Calculated properties

According to r²SCAN, the (01-18) surface of Ti2Cu2P3 [R-3m] has a γ_surf of 0.80 J/m^2.
At the r²SCAN level, Ca3NiP2 [Pnma] shows a modulus of rigidity of 37 GPa and an E-modulus of 92 GPa.
According to GGA-PBEsol, Na2In3Sn2B4N4 [P-6m2] has a magnetic moment of 0.00 μB per atom.
At the r2SCAN+rVV10 level, AlSi6C7H [P-3m1] shows a calculated bandgap energy of 2.35 eV.